Computed values

Calculations on orthorhombic antipolar ZrO2 (space group No. 61, Pbca) containing titanium on 6.25% of its cation sites (epitaxially strained to the (111) plane of the polar phase at 0% biaxial strain, in its own lowest-energy orientation, single Zr30Ti2O64 SQS) with r2SCAN+rVV10 yield a mean net Bader charge of Ti of 2.36 e, a mean net Bader charge of Zr of 2.69 e and a mean net Bader charge of O of -1.33 e. Calculations on HfO2 (Pbcn, SG 60) with titanium at 6.25% of cation sites (epitaxially strained to the (111) plane of the polar phase at +2% biaxial strain, in its own lowest-energy orientation, single Hf30Ti2O64 SQS) with r2SCAN+rVV10 yield a mean net Bader charge of Ti of 2.38 e, a mean net Bader charge of Hf of 2.74 e and a mean net Bader charge of O of -1.36 e. With r2SCAN+rVV10, we obtain for orthorhombic antipolar Hf0.5Zr0.5O2 (space group No. 61, Pbca) containing titanium on 6.25% of its cation sites (epitaxially strained to the (001) plane of the polar phase at +2% biaxial strain, in its own lowest-energy orientation, single Hf15Zr15Ti2O64 SQS) a mean net Bader charge of Ti of 2.35 e, a mean net Bader charge of Hf of 2.73 e, a mean net Bader charge of Zr of 2.69 e and a mean net Bader charge of O of -1.34 e. With r2SCAN+rVV10, we obtain for ZrO2:Ti (Pca2₁, Ti on 25% of cation sites) (stress-free, Zr24Ti8O64 SQS supercell, one configuration) a mean net Bader charge of Ti of 2.35 e, a mean net Bader charge of Zr of 2.69 e and a mean net Bader charge of O of -1.30 e. Calculations on Hf0.5Zr0.5O2 (Pbcn, SG 60) with titanium at 25% of cation sites (stress-free, Hf12Zr12Ti8O64 SQS supercell, one configuration) with r2SCAN+rVV10 yield a mean net Bader charge of Ti of 2.37 e, a mean net Bader charge of Hf of 2.73 e, a mean net Bader charge of Zr of 2.70 e and a mean net Bader charge of O of -1.31 e. Calculations on HfO2 with the monoclinic P21/c structure and 12.5% cationic substitution by Ti (epitaxially strained to the (111) plane of the polar phase at 0% biaxial strain, in its own lowest-energy orientation, single Hf28Ti4O64 SQS) with r2SCAN+rVV10 (remark: the monoclinic phase is strongly distorted) yield a mean net Bader charge of Ti of 2.37 e, a mean net Bader charge of Hf of 2.73 e and a mean net Bader charge of O of -1.34 e. Calculations on ZrO2 with the monoclinic P21/c structure and 12.5% cationic substitution by Ti (epitaxially strained to the (111) plane of the polar phase at -2% biaxial strain, in its own lowest-energy orientation, single Zr28Ti4O64 SQS) with r2SCAN+rVV10 (remark: the monoclinic phase is strongly distorted) yield a mean net Bader charge of Ti of 2.36 e, a mean net Bader charge of Zr of 2.68 e and a mean net Bader charge of O of -1.32 e. Calculations on orthorhombic antipolar ZrO2 (space group No. 61, Pbca) containing titanium on 9.38% of its cation sites (stress-free, Zr29Ti3O64 SQS supercell, one configuration) with r2SCAN+rVV10 yield a mean net Bader charge of Ti of 2.35 e, a mean net Bader charge of Zr of 2.69 e and a mean net Bader charge of O of -1.33 e. With r2SCAN+rVV10, we obtain for orthorhombic antipolar ZrO2 (space group No. 61, Pbca) containing titanium on 12.5% of its cation sites (stress-free, Zr28Ti4O64 SQS supercell, one configuration) a mean net Bader charge of Ti of 2.36 e, a mean net Bader charge of Zr of 2.69 e and a mean net Bader charge of O of -1.32 e. With r²SCAN, we obtain for Ti2AlN (P63/mmc) a mean Bader charge on titanium of 1.36 e, a mean Bader charge on aluminum of -0.84 e and a mean Bader charge on nitrogen of -1.88 e. With r2SCAN+rVV10, we obtain for Hf0.5Zr0.5O2 with the monoclinic P21/c structure and 37.5% cationic substitution by Ti (stress-free, Ti12Hf10Zr10O64 SQS supercell, one configuration) a mean net Bader charge of Ti of 2.35 e, a mean net Bader charge of Hf of 2.72 e, a mean net Bader charge of Zr of 2.68 e and a mean net Bader charge of O of -1.28 e. Calculations on orthorhombic antipolar Hf0.5Zr0.5O2 (space group No. 61, Pbca) containing titanium on 6.25% of its cation sites (stress-free, Hf15Zr15Ti2O64 SQS supercell, one configuration) with r2SCAN+rVV10 yield a mean net Bader charge of Ti of 2.36 e, a mean net Bader charge of Hf of 2.73 e, a mean net Bader charge of Zr of 2.69 e and a mean net Bader charge of O of -1.34 e. With r2SCAN+rVV10, we obtain for orthorhombic antipolar HfO2 (space group No. 61, Pbca) containing titanium on 12.5% of its cation sites (stress-free, Hf28Ti4O64 SQS supercell, one configuration) a mean net Bader charge of Ti of 2.36 e, a mean net Bader charge of Hf of 2.73 e and a mean net Bader charge of O of -1.34 e. With r²SCAN, we obtain for TiAlN2 (I41/amd) a mean Bader charge on titanium of 1.82 e, a mean Bader charge on aluminum of 2.46 e and a mean Bader charge on nitrogen of -2.14 e. With r2SCAN+rVV10, we obtain for ZrO2 with the monoclinic P21/c structure and 3.12% cationic substitution by Ti (stress-free, Zr31TiO64 SQS supercell, one configuration) a mean net Bader charge of Ti of 2.35 e, a mean net Bader charge of Zr of 2.68 e and a mean net Bader charge of O of -1.34 e. Calculations on tetragonal Hf0.5Zr0.5O2:Ti (P42/nmc, Ti at 12.5% of cations) (epitaxially strained to the (001) plane of the polar phase at 0% biaxial strain, in its own lowest-energy orientation, single Hf14Zr14Ti4O64 SQS) with r2SCAN+rVV10 (remark: the tetragonal cell is distorted, and is tetragonal only on average) yield a mean net Bader charge of Ti of 2.34 e, a mean net Bader charge of Hf of 2.73 e, a mean net Bader charge of Zr of 2.70 e and a mean net Bader charge of O of -1.33 e. Calculations on HfO2 (Pbcn, SG 60) with titanium at 6.25% of cation sites (stress-free, Hf30Ti2O64 SQS supercell, one configuration) with r2SCAN+rVV10 yield a mean net Bader charge of Ti of 2.38 e, a mean net Bader charge of Hf of 2.74 e and a mean net Bader charge of O of -1.36 e. With r2SCAN+rVV10, we obtain for ZrO2 with the monoclinic P21/c structure and 37.5% cationic substitution by Ti (stress-free, Zr20Ti12O64 SQS supercell, one configuration) a mean net Bader charge of Ti of 2.35 e, a mean net Bader charge of Zr of 2.68 e and a mean net Bader charge of O of -1.28 e. With r2SCAN+rVV10, we obtain for tetragonal Hf0.5Zr0.5O2:Ti (P42/nmc, Ti at 9.38% of cations) (stress-free, Zr15Hf14Ti3O64 SQS supercell, one configuration) a mean net Bader charge of Ti of 2.34 e, a mean net Bader charge of Hf of 2.73 e, a mean net Bader charge of Zr of 2.70 e and a mean net Bader charge of O of -1.34 e. Calculations on orthorhombic antipolar HfO2 (space group No. 61, Pbca) containing titanium on 37.5% of its cation sites (stress-free, Hf20Ti12O64 SQS supercell, one configuration) with r2SCAN+rVV10 yield a mean net Bader charge of Ti of 2.35 e, a mean net Bader charge of Hf of 2.72 e and a mean net Bader charge of O of -1.29 e.